{"compound": "DEA reaction of an isolated Cr(PF₃) molecule yielding Cr⁻ and neutral PF₃", "method": "B2GP-PLYP-D3(BJ)//ωB97X-D3(BJ)", "remark": "not checked against measurements", "thermodynamic threshold energy at 0 K [eV]": -0.39}
{"compound": "gas-phase ion-pair formation e⁻ + TeCl(OiPr) → TeCl⁻ + OiPr⁺ (rearranged) + e⁻", "method": "r2SCAN-D4//ωB97X-D3(BJ)", "remark": "not checked against measurements", "thermodynamic threshold energy at 0 K [eV]": 5.61}